Simulation summary

crystal & case & method & remark & result \\
\hline
oxygen vacancy near the interface between amorphous Al2O3 and SnO(001) & 1.7 Å into the amorphous Al2O3 from interface 1, total charge +1, reaction: H in the O vacancy → the vacancy + H on a nearby anion & HISS & one path at one site in one model; not checked against measurements & energy barrier from the initial state to the transition state 2.47 eV \\
an O vacancy near the interface of orthorhombic Hf0.5Zr0.5O2(100) on amorphous Al2O3 & 5.9 Å into the orthorhombic Hf0.5Zr0.5O2 from interface 1, total charge 0, reaction: among the atoms of the O vacancy + H2, a step that breaks Zr-H and Hf-H and forms Hf-H & r2SCAN+rVV10 & one path at one site in one model; a more direct path may be much lower; the start was held apart, and is no minimum; a doubtful saddle; no saddle lies above both ends; not checked against measurements & energy barrier from the initial state to the transition state 0.00 eV \\
O vacancy near the Si(001)/SiO2 boundary (model no. 2) & 1.4 Å into the Si from interface 1, total charge 0, reaction: Si-Si + H2S → Si-SH + H-Si & r2SCAN+rVV10 & one path at one site in one model; may include a change elsewhere in the stack; not checked against measurements & energy barrier from the initial state to the transition state 1.10 eV; reverse reaction barrier 1.63 eV; ΔE_rxn -0.53 eV \\
C dangling-bond defect with three C back-bonds near the SiO2/diamond(111) interface & 0.7 Å into the diamond from interface 1, total charge 0, reaction: C• + HF → C-F + H & DFT-r2SCAN & one path at one site in one model; not checked against measurements & energy barrier from the initial state to the transition state 3.04 eV; reverse reaction barrier 0.84 eV; ΔE_rxn 2.20 eV \\
regular O atom near the interface of Al2O3 on cation-terminated In0.5Ga0.5As(001) & 0.8 Å into the amorphous Al2O3 from interface 2, the lower cation-terminated (001) face of In0.5Ga0.5As against Al2O3, total charge +1, reaction: H in a bond of the channel → H on the interface's O & HISS & one path at one site in one model; the bonds that change differ from those named; not checked against measurements & energy barrier from the initial state to the transition state 1.11 eV \\
near-interface trivalent silicon (two Si back bonds, one O back bond), Al2O3 on Si(001) & 0.6 Å into the Si from interface 2, the lower (001) face of Si against Al2O3, total charge 0, reaction: Si-H + H′2 → Si-H′ + HH′ & HISS & one path at one site in one model; the same calculation in HSE06 missed its lab check & energy barrier from the initial state to the transition state 2.24 eV; reverse reaction barrier 2.25 eV; ΔE_rxn -0.01 eV \\
near-interface Ga dangling bond with three N back-bonds at SiO2 on both polar faces of GaN & 0.7 Å into the GaN from interface 1, the Ga face, (0001), of GaN against SiO2, total charge 0, reaction: among the atoms of Ga-H + HF, a step that breaks Ga-O and F-H and forms Ga-F and H-H & RPBE & one path at one site in one model; a more direct path may be much lower; the H2 is bound to the site; an end point may not be fully relaxed; the top is that of the reactants' approach, before the bond breaks; the climb out of an intermediate well exceeds this barrier; more than one step, with one saddle converged; not checked against measurements & energy barrier from the initial state to the transition state 0.34 eV \\
threefold-coordinated C atom (Si_3≡C•) near the interface of SiO2 on polar 4H-SiC faces & 0.8 Å into the 4H-SiC from interface 2, the C face, (000-1), of 4H-SiC against SiO2, total charge 0, reaction: C-H + H2O → C-OH + H2 & r2SCAN+rVV10 & one path at one site in one model; a lower spin state wasn't relaxed; not checked against measurements & energy barrier from the initial state to the transition state 5.87 eV; reverse reaction barrier 3.60 eV \\
N DB with two Ga back bonds and one Al back bond near the Si3N4/Al0.25Ga0.75N interfaces on the polar faces & 0.9 Å into the Al0.25Ga0.75N from interface 2, the N face, (000-1), of Al0.25Ga0.75N against Si3N4, total charge 0, reaction: N-H + H′2 → N-H′ + HH′ & HISS & one path at one site in one model; not checked against measurements & energy barrier from the initial state to the transition state 2.26 eV; reverse reaction barrier 2.26 eV; ΔE_rxn 0.00 eV \\
a regular Si-O bond near the interface of amorphous Al2O3 on amorphous SiO2 & 0.4 Å into the amorphous Al2O3 from interface 1, total charge 0, reaction: Si-O + H2 → Si-H + H-O & DFT-r2SCAN & one path at one site in one model; more than one step, with one saddle converged; not checked against measurements & energy barrier from the initial state to the transition state 3.02 eV; reverse reaction barrier 2.19 eV \\
ordinary Al–O bond near the interface between the Al2O3 film and the In-terminated InAs(001) surface & 2.4 Å into the amorphous Al2O3 from interface 1, the upper cation-terminated (001) face of InAs against Al2O3, total charge 0, reaction: among the atoms of Al-O + H2, a step that breaks O-Al, O-Al, Al-O, Al-O, Al-O, Al-O and H-H and forms In-H, Al-O, Al-O, O-Al and O-H & r2SCAN+rVV10 & one path at one site in one model; a more direct path may be much lower; HSE06 and r2SCAN have different tops; not checked against measurements & energy barrier from the initial state to the transition state 1.04 eV; reverse reaction barrier 0.89 eV \\
threefold-coordinated Ge atom with one dangling bond and three Ge neighbours, near the interface between Al2O3 and Ge(001) & 0.6 Å into the Ge from interface 2, the lower (001) face of Ge against Al2O3, total charge +1, reaction: Ge-H → bare Ge + H in a nearby bond & HISS & one path at one site in one model; a carrier stays in the bands, so the reacting atoms have another charge; not checked against measurements & energy barrier from the initial state to the transition state 2.36 eV; reverse reaction barrier 0.85 eV; ΔE_rxn 1.52 eV \\
ordinary near-interface As–As bond in Al2O3/GaAs(001) (As-terminated substrate) & 1.0 Å into the GaAs from interface 1, the upper As-terminated (001) face of GaAs against Al2O3, total charge 0, reaction: As-As + NH3 → As-NH2 + H-As & HISS & one path at one site in one model; not checked against measurements & energy barrier from the initial state to the transition state 2.32 eV \\
a regular Si-O bond near the interface of amorphous SiO2 on β-Ga2O3(-201) & 1.7 Å into the amorphous SiO2 from interface 1, total charge 0, reaction: Si-O + a free H atom → Si• + H-O & DFT-r2SCAN & one path at one site in one model; the bonds that change differ from those named; an end point may not be fully relaxed; a higher saddle may be missing; more than one step, with one saddle converged; the path dips below its start; the reactants have a lower arrangement; not checked against measurements & energy barrier from the initial state to the transition state 0.67 eV \\
a regular Si-O bond near the interface of HfO2/nitrided SiO2 on Si(001) & 1.4 Å into the amorphous SiO2 from interface 2, the first interface of SiO2 with HfO2, total charge 0, reaction: among the atoms of Si-O + a free H atom, a step that breaks Hf-O and Hf-O and forms Hf-O, Hf-O, Hf-O and O-H & DFT-r2SCAN & one path at one site in one model; a more direct path may be much lower; the path may cross electronic states; may include a change elsewhere in the stack; not checked against measurements & energy barrier from the initial state to the transition state 1.04 eV \\
a Ge dangling bond (backed by two Ge and one Si) near the interface of SiO2 on relaxed Si0.25Ge0.75(001) & 0.5 Å into the Si0.25Ge0.75 from interface 2, total charge +1, reaction: Ge-H → bare Ge + H in a nearby bond & DFT-r2SCAN & one path at one site in one model; more than one step, with one saddle converged; a carrier stays in the bands, so the reacting atoms have another charge; the same calculation in HSE06 missed its lab check & energy barrier from the initial state to the transition state 2.05 eV; reverse reaction barrier 0.69 eV \\
model 2 of the a-SiO2/a-InGaZnO4 interface with a nearby oxygen vacancy & 0.5 Å into the amorphous InGaZnO4 from interface 2, total charge 0, reaction: the O vacancy + H2 → 2 H on its cations & r2SCAN+rVV10 & one path at one site in one model; not checked against measurements & energy barrier from the initial state to the transition state 1.18 eV; reverse reaction barrier 2.16 eV; ΔE_rxn -0.98 eV \\
a Si dangling bond (backed by three O) near the interface of SiO2 on Si0.75Ge0.25(110) strained to Si & 4.3 Å into the amorphous SiO2 from interface 2, total charge 0, reaction: Si-H + H′2 → Si-H′ + HH′ & DFT-HSE06 & one path at one site in one model; this method missed its lab check & energy barrier from the initial state to the transition state 2.56 eV; reverse reaction barrier 2.45 eV; ΔE_rxn 0.11 eV \\
a Ge dangling bond (backed by three Ge) near the interface of SiO2 on Ge(001) & 1.1 Å into the Ge from interface 2, total charge +1, reaction: Ge-H → bare Ge + H in a nearby bond & DFT-r2SCAN & one path at one site in one model; a carrier stays in the bands, so the reacting atoms have another charge; not checked against measurements & energy barrier from the initial state to the transition state 1.89 eV \\
near-interface Ga dangling bond with three N back-bonds at SiO2 on both polar faces of Al0.25Ga0.75N & 0.6 Å into the Al0.25Ga0.75N from interface 1, the metal face, (0001), of Al0.25Ga0.75N against SiO2, total charge 0, reaction: Ga-F + H2O → Ga-OH + HF & HISS & one path at one site in one model; more than one step, with one saddle converged; not checked against measurements & energy barrier from the initial state to the transition state 1.41 eV \\
a Si dangling bond (backed by three Si) near the interface of HfO2 on Si(001) & 0.6 Å into the Si from interface 1, the upper (001) face of Si against HfO2, total charge 0, reaction: Si-H + H′2 → Si-H′ + HH′ & DFT-HSE06 & one path at one site in one model; an end point may not be fully relaxed; more than one step, with one saddle converged; this method missed its lab check & energy barrier from the initial state to the transition state 2.26 eV; reverse reaction barrier 2.17 eV \\
oxygen vacancy near the interface between amorphous Al2O3 and ZnO(11-20) & 5.3 Å into the amorphous Al2O3 from interface 1, total charge +2, reaction: H in the O vacancy + H on a nearby anion → the vacancy + H2 & HISS & one path at one site in one model; the reactants have a lower arrangement; not checked against measurements & energy barrier from the initial state to the transition state 0.30 eV; ΔE_rxn -0.68 eV \\
dangling bond of N3≡Ga• type near the Al0.25Ga0.75N(0001)/Al2O3 interface & 0.9 Å into the Al0.25Ga0.75N from interface 1, the Ga face, (0001), of Al0.25Ga0.75N against Al2O3, total charge 0, reaction: Ga-H + NH3 → Ga-NH2 + H2 & DFT-r2SCAN & one path at one site in one model; an end point may not be fully relaxed; not checked against measurements & energy barrier from the initial state to the transition state 0.75 eV; reverse reaction barrier 0.74 eV; ΔE_rxn 0.01 eV \\
an N vacancy near the interface of pseudomorphic Al0.25Ga0.75N on GaN(0001) & 4.2 Å into the GaN from interface 1, the Ga face, (0001), of GaN against Al0.25Ga0.75N, total charge +2, reaction: H in the N vacancy → the vacancy + H on a nearby anion & DFT-HSE06 & one path at one site in one model; not checked against measurements & energy barrier from the initial state to the transition state 2.40 eV \\